Simulation summary

Within DD-PBE0, LuTaO₄ in P2₁/c is found to have a computed widest gap near the Fermi level of 5.872 eV and a computed gap between filled and empty levels of 5.872 eV.
Ba6Zn3InGe4 in C2 was studied in HSE06 (remark: doubtful: it includes the strain energy of another functional's geometry), where its energy of mixing from Ba3Zn2Ge2 and Ba3In2Ge2 in the Immm structure equals 5.111 meV/atom.
YLuCl5F in I4mm was studied in PET-MAD-S 1.6 (machine-learned potential), where its energy of formation equals -2.84 eV per atom.
Within HSE06, Irᵢ⁰ in Fr₃IrF₆ in Fm-3m (30-site supercell) (remark: doubtful: differences from other cells or methods may come from unequal k-meshes, smearings or other settings) is found to have a largest spin moment on one atom of 0.919 μB.
A (100)-oriented surface of SrPdP in I4₁md (6.3 Å thin film) was studied in PBEsol, where its surface energy equals 1.15 J/m².
RbNa5As2 in P3m1 was studied in PET-OMAD-S+D3(BJ) (machine-learned potential), where its volume equals 25.8 Å³ per atom.
Ge_Ti⁰ in Ti₂Pd₉Ge in P4/mmm (48-site supercell) was studied in r2SCAN+D3(BJ), where its density of states within about 0.4 eV of the Fermi level equals 0.322 states/eV per atom.
A free-standing 2D crystal of Ga₂Se₃ in C2/m (1L) was studied in LDA, where its ionization potential equals 5.44 eV.
A (110)-oriented surface of KLiZnTe₂ in C2/m (8.3 Å thin film) was studied in HSE06, where its electron affinity equals 2.24 eV.
Within r²SCAN, V_Se⁰ (next to 1 Pt and 2 Te) in a sheet of PtTeSe₄ (supercell size: 36 atoms, reference: pure elements) is found to have a defect formation energy of 0.38 eV.
Within r²SCAN, Pt_Cu (6-fold site) in CuFeSe₂ in P-42m (sublattice concentration 1/8) (remark: doubtful) is found to have a net spin moment of the cell of 0.002 μB and a largest spin moment on one atom of 3.397 μB.
Within HSE06+D3, a free-standing 2D crystal of CdI2-type VBr₂ (2L) (remark: not the ground state) is found to have an ionization potential of 6.35 eV.